Simulation summary

Task: estimate the DFT-HSE06 result for the iron–fluorine complex (Fe_{Ga}–F_{i}) in wurtzite gallium nitride [P6_3mc] (charge -1, spin 5/2, about Cs symmetry, nucleus: Ga with 4 N at 1.90 to 1.96 Å, 3.2 Å from the atom with the most spin, mean of 2 alike).
Answer: quadrupole coupling eQVzz/h of ⁶⁹Ga -10.0 MHz, field-gradient asymmetry η 0.53, net spin on the atom (in its Voronoi cell) 0.007 electrons, net s spin on the atom (in its PAW sphere) 0.001 electrons, net p spin on the atom (in its PAW sphere) 0.003 electrons and net d spin on the atom (in its PAW sphere) 0.004 electrons

Q: What does HSE06-D3(BJ)//r²SCAN+rVV10 give for the reaction O-Y(C5H5)2* + H2O → O-Y(C5H5)(OH)* + CpH (co-reactant's ligand exchange; following O-H* + YCp3 → O-Y(C5H5)2* + CpH; the grafted Y is bonded to one O and one OH of the surface) on (101)-oriented alpha-cristobalite SiO2 with a silanol number of 4.9 OH/nm2 (all single silanols) (simulation cell of area 1.63 nm²) (remark: not checked against measurements)?
A: The reaction energy (from the separated reactants to the separated products) is 0.76 eV, the reaction energy (from the separated reactants to the separated products, at the best site found) is -0.04 eV, the reaction energy (from the separated reactants to the adsorbed products, before desorption) is -0.25 eV and the desorption energy of the gaseous product is 1.01 eV.

Task: estimate the DFT-PBEsol result for Br solute at the Σ5(310)[001] STGB in bcc Mo (Γ = 1/0.78 atoms/nm²) (remark: only its sign in r2SCAN was checked against measurements).
Answer: Rice-Wang change in the work of separation per solute atom (negative if embrittling) (solute at its most stable site on either fracture surface) -4.56 eV

Q: What does optB88-vdW//rev-vdW-DF2 give for the reaction HCOOH* → HCO* + OH* on Ir(211) precovered with 1.8 CH2CHCH2 per nm² (1.09 nm² cell) (remark: the same calculation in rev-vdW-DF2 missed its lab check on clean surfaces' barriers; any barrier to entering the layer is left out)?
A: The energy of the transition state relative to the gas-phase reactant is -0.64 eV.

Q: What does HSE06 ΔSCF on r²SCAN+rVV10 geometries give for a C atom (in a molecule with no bond to the surface; bonded to H, 2 C and Co; one of 5 alike) of intact adsorbed CoCp(CO)2 on α-Al2O3 (0001) (hydroxylated, bridging OH: 15.3 nm⁻²) (coverage 0.73 × 10¹⁴ cm⁻²) (remark: not checked against measurements)?
A: The core-level C 1s binding-energy shift (relative to C bonded to H, 2 C and Co in gaseous CoCp(CO)2) is -0.90 eV.

Q: What does harmonic transition-state theory on r²SCAN+rVV10//rev-vdW-DF2 give for the reaction Ru(C2H5)Cp(CO)* → Ru(C2H5)(CO)* + (Cp)* on Ru(10-11) (remark: the same calculation in rev-vdW-DF2 missed its lab check on barriers; a bond is so stretched that an adsorbate may be little more than its pieces; only an estimate, as no saddle converged)?
A: The log10 of the forward rate constant in s⁻¹ (200 °C) is 11.5, the log10 of the forward rate constant in s⁻¹ (300 °C) is 11.7 and the log10 of the forward rate constant in s⁻¹ (400 °C) is 11.8.

Q: What does DFT-r2SCAN give for an O atom (bonded to 2 In and 2 Zn; 3.92 Å from the defect) at an O vacancy holding two H (charge +2; as one H on metal and a hydroxyl; the missing O was bonded to 1 In and 3 Zn; nearest metals Zn at 1.9 Å, Zn at 2.0 Å, In at 2.2 Å, Zn at 2.2 Å and Zn at 2.8 Å) in amorphous indium zinc oxide with an atomic In:Zn ratio of 1:2 (remark: such values missed their lab check; a learned potential made the glass)?
A: The quadrupole coupling C_Q of ¹⁷O is 1.08 MHz and the field-gradient asymmetry η is 0.55.

Task: estimate the PBEsol ΔSCF on r²SCAN+rVV10 geometries result for a surface Co atom (bonded to 9 Co, and to Si of the adsorbate; 0.1 Å below the adsorbate-free surface's top heavy atom; one of 3 alike) beside reacted SiBr4 (split into BrSi (on Co) and 3 × Br (on Co)) on clean Co(0001) (coverage 1.19 × 10¹⁴ cm⁻²) (remark: its lab check passed, but had no case like this; its calibration, in a metal, may not carry over; other products may be lower; about the mean of a spin-split line).
Answer: core-level Co 2p3/2 binding energy (from the Fermi level, calibrated to one measured line) 778.30 eV